Within PBEsol, trigonal Co2Al3 [P-3m1, no. 164] (biaxially strained by -2% in the (11-20) plane) is found to have a computed band gap of 0.00 eV.

rhombohedral MgBe4SSe4 [R3m, no. 160] (biaxially strained by +1% in the (10-10) plane) was studied in GW (G0W0@r2SCAN), where its computed band gap equals 3.36 eV.

Within PBEsol, trigonal RaMgSbH [P3m1, no. 156] (in the RaMgAsH lattice) is found to have a computed band gap of 1.79 eV.

Within AM05, SrAlBr6 [Fm-3m] is found to have a computed band gap of 0.00 eV.

Within SOGGA, tetragonal ordered CaMg0.5Hg0.5P2 [I-4m2, no. 119] is found to have a computed band gap of 0.00 eV.

Within r2SCAN, HfTiNi2Si2 [R3m] (-1.5% biaxial strain in the (0001) plane) is found to have a computed band gap of 0.78 eV.

rhombohedral CoPt4 [R-3m, no. 166] (FM configuration) was studied in SOGGA, where its computed band gap equals 0.00 eV.

monoclinic VSn2Se6 [C2/m, no. 12] (+1% axial strain in the [010] direction) was studied in vdW-DF-C09, where its computed band gap equals 0.00 eV.

Within PBEsol, orthorhombic WAs2 [Cmc2_1, no. 36] (-1.5% axial strain in the [001] direction) is found to have a computed band gap of 0.00 eV.

orthorhombic ordered Cd0.5Zn0.5Te [Pmn2_1, no. 31] was studied in HSE06, where its computed band gap equals 1.74 eV.

Within r2SCAN0, CaB2O4 [I4/m] is found to have a computed band gap of 8.41 eV.

monoclinic Pd3Au2Ga2 [C2/m, no. 12] was studied in AM05, where its computed band gap equals 0.00 eV.